## HfZrO4 (Pc), N on O's site next to W on Hf's site, polar orthorhombic phase, Hf and Zr in alternate (001) planes, charge 0, spin 1/2, on the O site with 2 Hf and 1 Zr at a mean 2.11 Å, about C1 symmetry, nucleus: O with 1 Hf at 2.02 Å and 2 Zr at 2.03 to 2.14 Å, 2.77 Å from the atom with the most spin
PBEsol on HSE06 geometries results
a_iso(¹⁷O): -21.1 MHz
¹⁷O dipolar hyperfine coupling T (A∥ = a_iso + 2T): -2.22 MHz
net unpaired spin inside the atomic Voronoi polyhedron: 0.025 electrons

## α-Al2O3, nearest-neighbor F_O–C_Al pair, charge +3, spin 1/2, about C1 symmetry, nucleus: O with 3 Al at 1.80 to 1.85 Å, 2.65 Å from the atom with the most spin
PBEsol on HSE06 geometries results
a_iso(¹⁷O): -6.75 MHz
¹⁷O dipolar hyperfine coupling T (A∥ = a_iso + 2T): -11.5 MHz
¹⁷O CQ: 3.27 MHz
net unpaired spin inside the atomic Voronoi polyhedron: 0.072 electrons

## monoclinic HfO2 (P21/c), Os on Hf's site, charge +2, spin 1, about C1 symmetry, nucleus: O with 1 Os at 2.01 Å and 3 Hf at 2.19 to 2.32 Å, 2.01 Å from the atom with the most spin
HSE results
a_iso(¹⁷O): -3.39 MHz
¹⁷O dipolar hyperfine coupling T (A∥ = a_iso + 2T): -4.14 MHz
¹⁷O CQ: -5.92 MHz
asymmetry of the EFG tensor: 0.21
net unpaired spin inside the atomic Voronoi polyhedron: 0.065 electrons
net s-electron spin within the atom's projector augmented-wave sphere: 0.001 electrons

## tetragonal SrTiO3 (I4/mcm), Os on Ti's site, charge +2, spin 1, about C1 symmetry, nucleus: O with 1 Os at 1.88 Å, 1 Ti at 2.12 Å and 2 Sr at 2.71 to 2.79 Å, 1.88 Å from the atom with the most spin, mean of 2 alike
HSE results
remark: some of the distortion may be the host's own
a_iso(¹⁷O): -2.81 MHz
¹⁷O dipolar hyperfine coupling T (A∥ = a_iso + 2T): -8.78 MHz
net unpaired spin inside the atomic Voronoi polyhedron: 0.091 electrons
net s-electron spin within the atom's projector augmented-wave sphere: 0.001 electrons
local p-channel spin population (PAW-sphere projection): 0.062 electrons

## monoclinic ZrO2 (P21/c), La on Zr's site next to a vacancy of O, charge +2, spin 1/2, on the O site with 3 Zr at a mean 2.09 Å, about C1 symmetry, nucleus: O with 2 Zr at 1.98 to 2.19 Å and 1 La at 2.40 Å, 2.43 Å from the atom with the most spin
HSE results
a_iso(¹⁷O): -32.8 MHz
¹⁷O dipolar hyperfine coupling T (A∥ = a_iso + 2T): -31.4 MHz
¹⁷O CQ: -3.26 MHz
asymmetry of the EFG tensor: 0.74
net unpaired spin inside the atomic Voronoi polyhedron: 0.190 electrons
net s-electron spin within the atom's projector augmented-wave sphere: 0.005 electrons

## magnesium oxide (MgO) (Fm-3m, cubic), point defect Ni_Mg, charge 0, spin 1, about Oh symmetry, nucleus: O with 5 Mg at 2.10 Å and 1 Ni at 2.11 Å, 2.11 Å from the atom with the most spin, mean of 6 alike
HSE results
a_iso(¹⁷O): -17.7 MHz
¹⁷O dipolar hyperfine coupling T (A∥ = a_iso + 2T): -4.83 MHz
¹⁷O CQ: -1.61 MHz
asymmetry of the EFG tensor: 0.00
net unpaired spin inside the atomic Voronoi polyhedron: 0.043 electrons
net s-electron spin within the atom's projector augmented-wave sphere: 0.004 electrons

## beta-Ga2O3 (C2/m, monoclinic), nearest-neighbor Hf_Ga–Fe_Ga pair, charge +1, spin 5/2, on the Ga site with 6 O at a mean 2.00 Å and the Ga site with 6 O at a mean 2.00 Å, about C1 symmetry, nucleus: O with 1 Ga at 1.85 Å, 1 Fe at 2.01 Å and 1 Hf at 2.01 Å, 2.01 Å from the atom with the most spin
PBEsol on HSE06 geometries results
a_iso(¹⁷O): -12.1 MHz
¹⁷O dipolar hyperfine coupling T (A∥ = a_iso + 2T): -1.90 MHz
¹⁷O CQ: -3.62 MHz
net unpaired spin inside the atomic Voronoi polyhedron: 0.131 electrons

## zircon-type HfSiO4, nearest-neighbor V_O–La_Hf pair, charge +2, spin 1/2, about C1 symmetry, nucleus: O with 1 Si at 1.65 Å and 2 Hf at 2.16 to 2.28 Å, 2.28 Å from the atom with the most spin
HSE results
remark: the defect's images may have set the spin's place
a_iso(¹⁷O): -49.7 MHz
¹⁷O dipolar hyperfine coupling T (A∥ = a_iso + 2T): -50.8 MHz
¹⁷O CQ: 3.75 MHz
asymmetry of the EFG tensor: 0.74
net unpaired spin inside the atomic Voronoi polyhedron: 0.302 electrons
net s-electron spin within the atom's projector augmented-wave sphere: 0.008 electrons

## alpha-quartz SiO2 (P3_221, trigonal), nearest-neighbor Hf_Si–As_Si pair, charge 0, spin 1/2, about C1 symmetry, nucleus: O with 1 Si at 1.62 Å and 1 As at 1.79 Å, 1.79 Å from the atom with the most spin
DD-PBE0 on HSE06 geometries results
remark: this charge is never the stable one
a_iso(¹⁷O): -145 MHz
¹⁷O dipolar hyperfine coupling T (A∥ = a_iso + 2T): -31.8 MHz
¹⁷O CQ: -6.72 MHz
net unpaired spin inside the atomic Voronoi polyhedron: 0.185 electrons

## alpha-quartz GeO2, nearest-neighbor V_O–F_O pair, charge 0, spin 1/2, about C1 symmetry, nucleus: O with 2 Ge at 1.73 to 1.78 Å, 1.78 Å from the atom with the most spin, the lower in isotropic coupling's size of 2 such
r2SCAN on HSE06 geometries results
remark: this charge is never the stable one; in a test radical the isotropic part was over 25% off the all-electron value
a_iso(¹⁷O): -29.6 MHz
¹⁷O dipolar hyperfine coupling T (A∥ = a_iso + 2T): -8.25 MHz

## anatase TiO2 (I4_1/amd, tetragonal), point defect Mn_Ti, charge 0, spin 3/2, about D2d symmetry, nucleus: O with 1 Mn at 1.90 Å and 2 Ti at 1.93 to 1.99 Å, 1.9 Å from the atom with the most spin, mean of 4 alike
HSE results
a_iso(¹⁷O): 0.82 MHz
¹⁷O dipolar hyperfine coupling T (A∥ = a_iso + 2T): 2.76 MHz
¹⁷O CQ: -3.95 MHz
asymmetry of the EFG tensor: 0.33
net unpaired spin inside the atomic Voronoi polyhedron: 0.008 electrons
net s-electron spin within the atom's projector augmented-wave sphere: -0.001 electrons

## ZrSiO4 (I41/amd), Y on Zr's site next to Y on Zr's site, charge -1, spin 1/2, about Cs symmetry, nucleus: O with 1 Si at 1.62 Å, 1 Zr at 2.11 Å and 1 Y at 2.39 Å, 2.85 Å from the atom with the most spin, mean of 2 alike
PBEsol on HSE06 geometries results
a_iso(¹⁷O): -2.12 MHz
¹⁷O dipolar hyperfine coupling T (A∥ = a_iso + 2T): -6.97 MHz
¹⁷O CQ: -2.82 MHz
net unpaired spin inside the atomic Voronoi polyhedron: 0.044 electrons